Calculated properties

Compound, Symmetry, System, Method, Remark, Result
AlN, -, "Hf_Al-H_i complex, global-minimum configuration found for each charge state", DD-r2SCAN, not checked against measurements, "defect relaxation volume for q = 0 10.9 Å^3; strain derivative of the formation energy in charge state 0 under tensile biaxial strain in the (001) plane -235 meV/%; minimum ∂E_form/∂ε over orientations, uniaxial tension along [100] with lateral relaxation, charge state 0 -94 meV/%; maximum ∂E_form/∂ε over orientations, uniaxial tension along [100] with lateral relaxation, charge state 0 -62 meV/%"
ScAl7N8, "Cm, no. 8", "Ce_Sc, atomically ordered alloy", r²SCAN, -, Bader charge on Ce for defect charge state q = +1 2.03 e; Bader charge on Ce for defect charge state q = 0 1.76 e; Bader charge on Ce for defect charge state q = -1 1.45 e
MgO, Fm-3m, "Fe on Mg's site, charge +2, spin 2, about D4h symmetry, nucleus: O with 1 Fe at 2.09 Å and 5 Mg at 2.11 to 2.16 Å, 2.09 Å from the atom with the most spin, mean of 2 alike", r2SCAN on HSE06 geometries, -, oxygen-17 quadrupole coupling constant (QCC) -1.97 MHz; integrated spin magnetization in the atom's Voronoi volume 0.151 electrons
(01-12) surface of α-AlF3 at its pentacoordinate site, -, "ligand transfer F* + SiCl4 → Cl* + SiFCl3, which hands Cl to a top Al atom (originally bonded to 5 F; already with 2 Cl in place of as many F), surface unit cell of 1.92 nm²", r2SCAN+rVV10, other bonds change too, "r(Cl-Al) at the TS, bond formed 2.30 Å; r(Si-F) at the TS, bond formed 1.71 Å; Si-Cl separation at the saddle point (bond broken in the reaction) 2.82 Å; ν_imag of the transition state (lower bound) 140 cm⁻¹"
"aminated monoclinic HfO2(001) (bridging NH2: 3.8 nm⁻², bridging OH: 3.8 nm⁻²)", -, "F atom (in F5Mo; bonded to Mo; F-Mo 1.88 Å; one of 4 alike) of reacted MoF6 (split into F5Mo (on O) and F (on Hf)), surface coverage 0.95 nm⁻²", r2SCAN on r2SCAN+rVV10 geometries, "the surface is metastable, as it has a lower form; other products may be lower", "ground-state partial charge on F from Bader analysis -0.63 e; Bader charge on core-ionised F, counting the hole's positive charge 0.03 e; increase in the adsorbate's Bader electron population with the core hole (an overestimate of the charge transfer) 0.23; range of initial-state F 1s core-level shifts among like atoms (max − min) 0.41 eV"
alpha-Al2O3, R-3c, "Zr on Al's site next to Zr on Al's site, charge -1, spin 1/2, about Ci symmetry, nucleus: Zr with 6 O at 2.07 to 2.23 Å, part of the defect and with the most spin, mean of 2 alike", HSE, "hardly checked against measurements for such a metal; much of the isotropic part may be the PAW potential's error; the isotropic part is numerically unsure by about 3 MHz; the orbital term is left out, and may be large; the isotropic part lacks core polarization", a_iso(⁹¹Zr) 26.0 MHz
Al(CH3CH(CH2)CH3)3 adsorbed on Al/Sc-terminated Al3Sc(111) precovered with 2.0 (MeCp) per nm², -, 2.03 nm² surface supercell, RPBE//rev-vdW-DF2, the same calculation in rev-vdW-DF2 missed its lab check on clean surfaces, adsorption energy E_ads (negative = bound) 1.64 eV
unpassivated (110) face of rutile-structured GeO2, -, "ordered monolayer of the thiol C18H38S (R-SH → RS* + H*, R = octadecyl, H* on a surface anion), 2.8 molecules per square nanometre, with 1 in the computational cell", rev-vdW-DF2, this kind of calculation missed its lab check; sensitive to the slab's thickness; such tilts were far too large, angle between the chain axis and the surface normal 61 deg
TaN, "P-62m, no. 189", "Cr impurity, chemical potentials bounded by the elemental phases or spontaneous vacancy formation, competing compounds not considered", r²SCAN, not checked against measurements; may not be converged with the cell's size; this route is in doubt, "equilibrium Ea for interstitial diffusion from the ground-state site, Ta-rich 7.59 eV; equilibrium Ea for interstitial diffusion from the ground-state site, N-rich 10.29 eV"
"SiMe3(NMe2) adsorbed on hydroxylated monoclinic ZrO2(001), with 7.5 bridging OH per nm²", -, associative (non-dissociative) adsorption at 0.93 nm⁻², RPBE-D3//r2SCAN+rVV10, not checked against measurements, adsorption energy (negative if bound) -0.91 eV
SiCl2(ads) → SiCl(ads) + Cl(ads) on tetragonal MoSi2(110) (Mo/Si termination), -, -, RPBE//rev-vdW-DF2, not checked against measurements, energy of reaction with all species adsorbed separately -0.35 eV
borophosphosilicate glass with three B and two P to 14 Si (modelled as Si28B6P4O75), -, "reaction P-O + HCl → P-Cl + H-O of one molecule with one P-O bond, at one 1.58 Å bond picked for a low product, with the attacked P bonded to 4 O, and the leaving O to 1 P and 1 Si at an angle of 122° to the bond", PBE0-D3(BJ) on r2SCAN+rVV10 geometries, the same calculation in r2SCAN+rVV10 missed its lab check on reaction energies; the glass is a bond-switching model; other bonds change too; the molecule splits at another bond first, energy of the product minus that of the free molecule plus the empty glass -0.15 eV